Calculated properties

ωB97M-V without VV10//ωB97X-D3(BJ) gives gaseous Rh(CO)3(NO) (name: tricarbonyl(nitrosyl)rhodium) (remark: not checked against measurements) an isotropic static electronic polarizability of 14.8 Å³. HSE06 on r²SCAN+rVV10 geometries predicts that vacancy-compensated Ca-doped HfO2 (monoclinic, P21/c) with 3.12% Ca on cation sites and 1.56% vacancies on O sites (epitaxial constraint: polar phase (111), biaxial strain +3%, orientation of lowest energy for this phase, 1 SQS, Hf31CaO63) (remark: not checked against measurements) has a relative energy (polar Pca2_1 film = 0) of -39.0 meV per formula unit. optB88-vdW//rev-vdW-DF2 gives Ir(cyclo[CCHCHCHCH])(CO)2 adsorbed on Si-terminated IrSi(011) (axes b < a < c) (remark: the same calculation in rev-vdW-DF2 missed its lab check) a formation energy relative to Ir(s), CH4(g), H2O(g) and H2(g) of 7.96 eV. TASK gives a vacant O site near the interface of SiO2 on the (001) surface of Si0.75Ge0.25 strained to Si (at a depth of 4.5 Å in amorphous SiO2 from interface 2, 2-fold coordinated by Si) (remark: one site in one model; one charge is only metastable; not converged with the cell's size; the same calculation in HSE06 missed its lab check) an ε(+2/+1) − E_VBM, Si0.75Ge0.25 of -0.70 eV and an ε(+2/0) − E_VBM, Si0.75Ge0.25 of -1.81 eV. r2SCAN meta-GGA predicts that an O atom (bonded to 1 In and 3 Zn; 3.25 Å from the defect) at an O vacancy holding one H (charge +1; as H on metal; the missing O was bonded to 4 Zn; nearest metals Zn at 2.0 Å, Zn at 2.1 Å, Zn at 2.2 Å, Zn at 2.6 Å and Zn at 3.6 Å) in amorphous oxide of In and Zn in the atomic ratio 1:5 (remark: not checked against measurements; a learned potential made the glass; includes a lasting rearrangement of the glass; without the cell's charged background, about 0.2 eV higher per unit of positive charge; with the core hole its sign may differ) has an initial-state contribution to the O 1s binding energy shift from the average over O atoms in the defect-free film of 0.32 eV and a defect-induced initial-state shift in the O 1s binding energy of the same atom of -0.02 eV. DFT (PBEsol) gives antipolar orthorhombic (Pbca) ZrO2 with Y on 6.25% of the cation sites, Si on 3.12% of the cation sites and compensating vacancies on 1.56% of the O sites (stress-free, one quasi-random Zr29Y2SiO63 cell) (remark: not checked against measurements) a minimum pseudocubic lattice parameter of 5.042 Å, an intermediate-length cell edge in the pseudocubic setting of 5.092 Å and a longest cell edge in the pseudocubic setting of 5.242 Å. r²SCAN+rVV10 predicts that a C atom (in C3H7Cl2Si; bonded to 2 H and 2 C) of the adsorbed product of the step O-H* + Si(nPr)Cl3 → O-Si(nPr)Cl2* + HCl on OH-terminated amorphous SiO2 (4.1 OH nm⁻²) (θ = 0.69 nm⁻²) (remark: one small patch, and a learned potential made the glass; the surface is metastable, as it has a lower form; the product may have lower forms) has a r(C-H) of 1.09 Å, a min. C-C bond distance of 1.52 Å, a maximum bond distance r_max(C–C) of 1.54 Å and a height above the topmost non-hydrogen atom of the adsorbate-free surface of 1.6 Å. transition-state theory on ωB97M-V//PBE0-D3(BJ) with Lindemann falloff predicts that the gas-phase reaction Si(CH3)3(OH) → Si(CH3)2(O) + CH4 (remark: this method missed its lab check on main-group rates) has a log10 of the rate coefficient in s⁻¹ at 300 °C with N2 as bath gas at 100 Pa of -11.0. r²SCAN-D4//ωB97X-D3(BJ) predicts that the gas-phase dissociative ionization e⁻ + RhCp → Rh⁺ + Cp + 2 e⁻ (remark: not checked against measurements; an atom's spin-orbit lowering may be too small) has a thermochemical threshold at 0 K of 10.82 eV. r²SCAN+rVV10 gives trisilylamine adsorbed on hydroxylated anatase TiO2(001), with 4.7 terminal OH per nm² (intact molecule, surface coverage 0.78 nm^-2) (remark: the real surface's reconstruction is left out) a net QTAIM charge of the adsorbate of 0.28 e and an adsorbate-induced shift of the vacuum level of -0.25 eV. HSE06 ΔSCF on r²SCAN geometries gives an In atom (neighbours O at 2.12, 2.18, 2.21 and 2.31 Å; H at 1.74 Å; nearest metal Ga at 3.02 Å; 1.74 Å from the defect) at an O vacancy holding one H (charge -1; as H on metal; the missing O was bonded to 2 In and 1 Ga; nearest metals Ga at 1.5 Å, In at 1.7 Å, In at 2.3 Å, Ga at 3.8 Å and In at 3.9 Å) in a-In–Ga–Zn–O with cation ratio In:Ga:Zn = 2:1:1 (remark: not checked against measurements; a learned potential made the glass; metals trap two of the electrons, and in HSE06 such forms are almost never as stable as charge +1; without the cell's charged background, about 0.2 eV higher per unit of positive charge) an EB(In 3d) − ⟨EB(In 3d, defect-free film)⟩ of 0.02 eV. r²SCAN+rVV10 gives a pseudomorphic Pd film on monolayer MoS2 (3 ML) a surface work function of 4.72 eV, a min. distance, first deposited layer to substrate sulfur atoms of 2.32 Å, a Bader charge per atom in the first layer of 0.03 e, a surface-layer spin moment per atom, magnitude, from Hirshfeld analysis of 0.40 Bohr magnetons and a d-band center of the top layer relative to the Fermi level of -1.49 eV. RPBE//rev-vdW-DF2 gives the reaction SiClOC(CH3)(CHC(CH3)(O))* → acac* + SiCl* on Ru/Si-terminated CsCl-type RuSi(110) (acac: acetylacetonate) (remark: not checked against measurements) a ΔE_rxn (species adsorbed separately) of 0.29 eV. harmonic transition-state theory on rev-vdW-DF2 gives scission of AlCl2F* into AlClF* and Cl* on γ-TiAl(110) terminated by Al (remark: this method missed its lab check on barriers) a decadic logarithm of the forward rate coefficient in s⁻¹ at 200 °C of 9.4, a decadic logarithm of the forward rate coefficient in s⁻¹ at 300 °C of 10.1, a decadic logarithm of the forward rate coefficient in s⁻¹ at 400 °C of 10.5, a log10 of the reverse rate coefficient in s⁻¹ per surface site at 300 °C, for unit coverages of the reacting species of 11.8 and a log10 γ at 300 °C, γ = reaction probability per gas-surface collision of 0.0. r²SCAN+rVV10 gives SiMe3(NMe2) adsorbed on bare RuAl(110) (intact molecule, surface coverage 1.00 nm^-2) (remark: this method missed its lab check) a binding energy to the surface (negative if bound) of -1.28 eV. r2SCAN meta-GGA predicts that oxygen at the coincidence-lattice interface of aluminum (111) with the titanium-terminated (111) face of TiN (solute at its lowest-energy site, one per 0.90 nm², with TiN strained -1.7% and -1.7% to fit a 13:12 surface-cell match at 16.1° rotation) (remark: an idealized interface, with no sites tried inside the TiN) has a d_min(O-Al) at the O solute of 1.84 Å and a Voronoi atomic volume of segregated O of 10.5 Å³. r2SCAN meta-GGA predicts that N solute at the Σ9(221)[1-10] STGB in bcc Mo (one impurity atom per 0.89 nm²) (remark: only its sign was checked against measurements) has a Rice-Wang embrittlement energy per solute atom, signed negative for embrittlers and positive for cohesion enhancers, solute not redistributed after cleavage of 0.04 eV and a segregation-induced change in ideal work of fracture per unit area, solute staying at its as-cleaved site of 0.01 J m-2. r²SCAN+rVV10 gives the etch step (*Si)2SiCl2 + Cl(g) → (*Si)SiCl3 + *Si• (Cl• breaking the Si-Si back bond; once the site has reacted with 1 Cl2) on Si(100)(2×1)-Cl, one Cl atop each dimer atom (in-plane supercell area: 1.18 nm2) (remark: this method missed its lab check on barriers; includes the strain of a crowded layer; semilocal DFT tends to lower or remove radicals' barriers; the path was followed in a higher electronic state; the saddle may be that of another motion; without the halogen atom's spin-orbit coupling) a saddle-point energy relative to the separated reactants of -0.32 eV. r2SCAN meta-GGA predicts that an O atom (bonded to 2 In, 1 Ga and 1 Zn; 3.39 Å from the defect) at an O vacancy holding one H (charge -1; as H on metal; the missing O was bonded to 2 In and 2 Zn; nearest metals Zn at 1.7 Å, Zn at 1.9 Å, In at 2.7 Å, In at 2.7 Å and Ga at 3.2 Å) in amorphous InGaZnO4 (cooled at 270 K/ps) (remark: such values missed their lab check; a learned potential made the glass; metals trap two of the electrons, and in HSE06 such forms are almost never as stable as charge +1; includes a lasting rearrangement of the glass) has an electric quadrupole coupling constant C_Q of the O-17 nucleus of -2.10 MHz and a quadrupolar asymmetry parameter ηQ of 0.41. r²SCAN+SOC + Boltzmann transport with a constant mean free path gives low-temperature LaIr2Si2 (r2SCAN lattice parameters and atomic positions) (remark: the same calculation in r2SCAN missed its lab check; so anisotropic that a polycrystal's value can lie far from the mean) a weak-field ordinary Hall coefficient at 295 K with the magnetic field along the a axis of 4.34 ×10⁻¹⁰ m³/C, a 295 K low-field ordinary Hall coefficient (B along c, electrons negative, holes positive) of 0.325 ×10⁻¹⁰ m³/C and a direction-averaged ordinary low-field Hall coefficient RH at 295 K (negative for electrons) of 3.00 ×10⁻¹⁰ m³/C. r2SCAN meta-GGA gives Ag-vacancy-assisted migration of Ag-site Ni in silver (path: the lowest for long-range travel) an activation barrier for hopping of 0.81 eV. ωB97M-V with measured sublimation enthalpies gives the reaction Ir(MeCp)(cod)(g) + 9/2 chd(g) → Ir(s) + 9/2 C6H6(g) + 7 C2H4(g) (chd: 1,3-cyclohexadiene, cod: 1,5-cyclooctadiene) (remark: this method missed its lab check) a ΔH(298 K) of reaction of 0.81 eV. HSE06 at r²SCAN's lattice gives a P_Hf center in baddeleyite-type hafnium oxide (C1 geometry, q = +1) an interatomic distance d_P–O from the defect P, averaged over 4 adjacent O atoms of 1.558 Å. ωB97M-V//ωB97X-D3(BJ) predicts that gaseous TaCl3(NSi2H6) (name: trichloro(disilylamido)tantalum) (remark: not checked against measurements) has an electron affinity (adiabatic, anion rearranged) of 2.02 eV. transition-state theory on r²SCAN+rVV10 gives the reaction Ru(tmm)(CO)3 → C7H5O3Ru* + H* (by C-H scission; Ru(tmm)(CO)3 = tricarbonyl(trimethylenemethane)ruthenium) at a full inhibitor layer of 1,3-dimethylimidazol-2-ylidene (bound by IMe → C5H7N2* + ½ H2; 3.8 per nm²), less one molecule per cell, on bare (0001) face of ruthenium (1.57 nm² periodic slab, gas held at 10 Pa) (remark: not checked against measurements; assumes that the H is carried off; from a constrained structure, not a true saddle; the top may be a constrained point on the way into the layer; with estimated vibrations) a log10 of the net rate per site in s⁻¹ at 150 °C, for this reaction in the absence of competing ones of -0.6, a log10 of the net rate per site in s⁻¹ at 250 °C, for this reaction in the absence of competing ones of -0.8 and a log10 of the net rate per site in s⁻¹ at 350 °C, for this reaction in the absence of competing ones of -0.8. optB88-vdW//rev-vdW-DF2 gives the reaction Rh(CH2CHCH2)3(g) + 51/2 H2O2(g) → Rh(s) + 9 CO2(g) + 33 H2O(g) (remark: this method missed its lab check, putting depositions too far uphill) an electronic reaction energy ΔEr of -80.10 eV, a reaction free energy at 200 °C with each gas at 1 bar of -90.54 eV, a reaction free energy at 300 °C with each gas at 1 bar of -92.61 eV and a reaction free energy at 400 °C with each gas at 1 bar of -94.62 eV. CCSD(T)//PBE0-D3(BJ) gives the gas-phase reaction Ta(tBu)Cl4 → TaHCl4 + Me2C=CH2 (remark: not checked against measurements) a ΔH(298 K) of reaction of 90.4 kJ mol⁻¹. PBE0-D3(BJ)//ωB97X-D3(BJ) gives the gas-phase dissociative electron attachment e⁻ + NiF(OH) → Ni(OH)⁻ + F (remark: not checked against measurements; a ground state's spin is unsure) a thermochemical threshold at 0 K of 3.98 eV. r²SCAN+rVV10 gives perovskite SrHfO3 with 6 Sr replaced by Ba in a supercell of 8 formula units (space group P2/m, single quasi-random configuration, relaxed stress-free cell) (remark: not checked against measurements; its symmetry isn't settled) an O-projected weight of the valence band edge of 0.99, a Hf weight at the conduction band minimum (CBM) of 0.86, a Ba weight at the conduction band minimum (CBM) of 0.06 and an O weight at the conduction band minimum (CBM) of 0.05. DFT-LDA gives In-doped wurtzite GaN with In on 25% of cation sites (unstressed, one Ga36In12N48 SQS, uniform polarity inversion across the flat-layer hexagonal state) (remark: not checked against measurements) an energy barrier to polarisation reversal, ΔEb of 440.3 meV per formula unit, a relative energy of the reversed state (initial state = 0, dopants not redistributed) of 0.6 meV per formula unit and a spontaneous polarization Ps (half the switched charge along c) of 128.7 μC cm⁻². ωB97M-V//ωB97X-D3(BJ) gives the gas-phase ion-pair formation e⁻ + GeMe3(OSiMe3) → GeMe3⁺ + OSiMe3⁻ + e⁻ (remark: not checked against measurements) a thermochemical threshold at 0 K of 8.12 eV. B3LYP-D4/C-PCM with no outer waters predicts that the triply charged cation [In(C2H3N3)(H2O)5]³⁺ in water (octahedral, singlet, ligand bound by 1 ring N, protonated at ring N; ligand, in any protonation state: 1,2,4-triazole) has a bond distance between the indium centre and the N donor in the ligand ring of 2.194 Å, a shortest In–OH2 bond length of 2.203 Å and a maximum In–O(water) bond length of 2.220 Å.